With transition-state theory with Eckart tunneling on PBE0-D3(BJ)//ωB97X-D3(BJ), we obtain for the gas-phase silylation NbCl5 + SiH4 → Nb(SiH3)Cl4 + HCl (remark: not checked against measurements) a log10 of the bimolecular rate constant in cm³/(molecule·s) at 100 °C (high-pressure limit) of -28.0, a log10 of the bimolecular rate constant in cm³/(molecule·s) at 200 °C (high-pressure limit) of -24.7, a log10 of the bimolecular rate constant in cm³/(molecule·s) at 300 °C (high-pressure limit) of -22.6 and a log10 of the bimolecular rate constant in cm³/(molecule·s) at 400 °C (high-pressure limit) of -21.0.
With transition-state theory with Eckart tunneling on PW6B95-D3(BJ)//ωB97X-D3(BJ), we obtain for the gas-phase reaction HfCp2Cl2 + cyclo[NHSiH2NHSiH2] → Hf(cyclo[NSiH2NHSiH2])Cp2Cl + HCl (second reactant: a molecular model of a silazane ring of two Si; surface modeled: silicon nitride) (remark: not checked against measurements; a structure keeps a stray imaginary mode) a log10 of the bimolecular rate constant in cm³/(molecule·s) at 100 °C (high-pressure limit) of -20.3, a log10 of the bimolecular rate constant in cm³/(molecule·s) at 200 °C (high-pressure limit) of -19.0, a log10 of the bimolecular rate constant in cm³/(molecule·s) at 300 °C (high-pressure limit) of -18.4 and a log10 of the bimolecular rate constant in cm³/(molecule·s) at 400 °C (high-pressure limit) of -18.0.
Calculations on the gas-phase abstraction Ru(CH2CHCHCH2)(PhEt) + Cl → Ru(cyclo[C(CH2CH2)CHCHCHCHCH])(CH2CHCHCH2) + HCl (PhEt: ethylbenzene) with transition-state theory with Eckart tunneling on PW6B95-D3(BJ)//ωB97X-D3(BJ) (remark: not checked against measurements; the pair may be trapped as a complex) yield a log10 of the bimolecular rate constant in cm³/(molecule·s) at 100 °C (high-pressure limit) of -9.8, a log10 of the bimolecular rate constant in cm³/(molecule·s) at 200 °C (high-pressure limit) of -10.2, a log10 of the bimolecular rate constant in cm³/(molecule·s) at 300 °C (high-pressure limit) of -10.5 and a log10 of the bimolecular rate constant in cm³/(molecule·s) at 400 °C (high-pressure limit) of -10.7.
With transition-state theory with Eckart tunneling on CCSD(T)//ωB97X-D3(BJ), we obtain for TaCl₅ + SiH₂Cl₂ → TaHCl₄ + SiHCl₃ (gas-phase ligand exchange) (remark: not checked against measurements; its basis overbinds saddles with such heavy atoms, so the barrier is probably too low) a log10 of the bimolecular rate constant in cm³/(molecule·s) at 100 °C (high-pressure limit) of -25.0, a log10 of the bimolecular rate constant in cm³/(molecule·s) at 200 °C (high-pressure limit) of -22.9, a log10 of the bimolecular rate constant in cm³/(molecule·s) at 300 °C (high-pressure limit) of -21.5 and a log10 of the bimolecular rate constant in cm³/(molecule·s) at 400 °C (high-pressure limit) of -20.5.